formula; space group; functional; total magnetic moment per atom [μB/atom]
Li4Ti7O16; Pnnm; r2SCAN+U; 0.00